compound & symmetry & system & method & remark & substitutional energy [eV] \\
\hline
1T-tin disulfide & - & substitutional Pt on the Sn site (PtSn), 1 out of 9 & r2SCAN+D3(BJ) & - & 0.0 \\
bcc gold & - & substitutional Co (CoAu), 1 out of 32 & MACE-MPA-0 (machine-learned potential) & - & 1.0 \\
Zr4NbAu3 & P4/mmm & In substituting for Au (8-fold site), 1 in 12 & HSE06 & - & 0.3 \\
zircon-type scandium vanadate & - & substitutional C on the O site (C$_\text{O}$), 1 out of 24 & MS0 & doubtful: it includes the strain energy of another functional's geometry & 8.2 \\
delafossite silver aluminate & R$\bar{3}$m & substitutional P on the O site (PO), 1 out of 26 & r2SCAN+D4 & - & 7.2 \\
tetragonal Cu$_2$PS$_4$ & I$\bar{4}$2m & substitutional Sb on the P site (SbP), 1 out of 8 & LDA & doubtful: it includes the strain energy of another functional's geometry & 1.2 \\
L21 ScCu$_2$Ga & - & substitutional Hf on the Sc site (HfSc), 1 out of 8 & BLYP & doubtful: it includes the strain energy of another functional's geometry & 0.5 \\
Mg3Cd3Se2Te4 & P3m1 & In substituting for Cd (site 1 of 3), 1 in 9 & MS0 & doubtful: it includes the strain energy of another functional's geometry & 1.1 \\
orthorhombic AuGa & Pnma & substitutional Ni on the Au site (NiAu), 1 out of 16 & PET-OMat-S (machine-learned potential) & - & 0.1 \\
monoclinic VMoAs$_4$ & Cm & substitutional Sn on the As site (Sn$_\text{As}$) (next to 3 As, 2 Mo and 1 V), 1 out of 24 & optPBE-vdW & - & 0.7 \\
CoAu2Cu3Sn6 & P3m1 & Cd substituting for Cu (next to 1 Co, 1 Cu and 6 Sn), 1 in 9 & PBEsol & - & 0.4 \\
scheelite-type strontium chromate & - & substitutional W on the Cr site (WCr), 1 out of 4 & PBEsol & - & -1.5 \\
tetragonal zirconium monosulfide (ZrS) & P4/nmm & substitutional Au on the Zr site (AuZr), 1 out of 16 & AM05 & doubtful: it includes the strain energy of another functional's geometry & 2.6 \\
hexagonal WRh$_3$ & P6$_3$/mmc & substitutional Cr on the W site (CrW), 1 out of 6 & PET-OMat-S (machine-learned potential) & - & 0.8 \\
rhombohedral Li$_2$PbGeCl$_6$ & R3 & substitutional Zn on the Li site (ZnLi) (site 1 of 2), 1 out of 6 & HSE06 & doubtful: it includes the strain energy of another functional's geometry & 3.6 \\
Cu2B2SSe3 & C2 & As substituting for S, 1 in 4 & LDA & doubtful: it includes the strain energy of another functional's geometry & 1.8 \\
triclinic Pt$_4$S$_3$Se$_4$Te & P1 & substitutional N on the S site (NS) (site 2 of 3), 1 out of 6 & r2SCAN+D3(BJ) & - & 3.7 \\
trigonal Ga$_8$N$_5$P$_3$ & P3m1 & substitutional As on the N site (AsN) (site 1 of 5), 1 out of 15 & PET-OMat-S (machine-learned potential) & - & 0.5 \\
rhombohedral Ba$_3$Cr$_2$S$_6$ & R$\bar{3}$c & substitutional N on the S site (NS), 1 out of 24 & MACE-MPA-0 (machine-learned potential) & not the ground state & 2.1 \\
trigonal Rb$_2$KRhCl$_6$ & P$\bar{3}$m1 & substitutional S on the Cl site (SCl), 1 out of 18 & N12 & doubtful: it includes the strain energy of another functional's geometry & 2.3 \\
tetragonal Ni$_2$InO$_4$ & I4$_1$/amd & substitutional S on the O site (SO), 1 out of 16 & r²SCAN & doubtful: it includes the strain energy of another functional's geometry & 2.2 \\
chalcopyrite CuInSe2 & I-42d & Li substituting for In, 1 in 10 & HSE06 & doubtful: it includes the strain energy of another functional's geometry & 0.9 \\
tetragonal Hf$_5$Te$_4$ & I4/m & substitutional Se on the Te site (SeTe), 1 out of 12 & MS-PBEl & doubtful: it includes the strain energy of another functional's geometry & -0.5 \\
Cr3Si-type Nb$_3$Pt & - & substitutional Be on the Pt site (BePt), 1 out of 8 & r²SCAN & - & 1.5 \\